{"formula": "La3FeBi", "sg": "Amm2", "xc": "r2SCAN+rVV10", "volume [Å³ per atom]": 30.0}
{"formula": "FeRhPt14", "sg": "Amm2", "xc": "r2SCAN", "volume [Å³ per atom]": 15.1}
{"formula": "Zr2Ta4C3As3", "sg": "C2/c", "xc": "r2SCAN", "volume [Å³ per atom]": 14.8}
{"formula": "BaAu2In", "sg": "Pnma", "xc": "r2SCAN", "volume [Å³ per atom]": 26.9}
{"formula": "Rh5Zn6", "sg": "Immm", "xc": "r2SCAN", "volume [Å³ per atom]": 14.1}
{"formula": "Sc8AlC4", "sg": "I4/m", "xc": "r2SCAN", "volume [Å³ per atom]": 17.2}
{"formula": "SrCa3Rh", "sg": "P-1", "xc": "r2SCAN", "volume [Å³ per atom]": 36.0}
{"formula": "Mn2AlSi", "sg": "Pmmm", "xc": "r2SCAN", "volume [Å³ per atom]": 13.0}
{"formula": "Fr4Pa3O10", "sg": "I4/mmm", "xc": "r2SCAN", "volume [Å³ per atom]": 19.6}
{"formula": "Y8GaSn2", "sg": "C2/m", "xc": "r2SCAN", "volume [Å³ per atom]": 29.0}
{"formula": "Au6Zn7", "sg": "R-3m", "xc": "r2SCAN", "volume [Å³ per atom]": 15.6}
{"formula": "CaPd4Bi", "sg": "F-43m", "xc": "r2SCAN", "volume [Å³ per atom]": 18.7}
{"formula": "CuIn5", "sg": "P4/mmm", "xc": "r2SCAN", "volume [Å³ per atom]": 23.1}
{"formula": "CsV2MoO8", "sg": "P-1", "xc": "r2SCAN+U", "volume [Å³ per atom]": 18.2}
{"formula": "YAg3Ni4O12", "sg": "Im-3", "xc": "r2SCAN+U", "volume [Å³ per atom]": 10.0}
{"formula": "Zr4Ti2Ga3N3", "sg": "C2/c", "xc": "r2SCAN", "volume [Å³ per atom]": 14.9}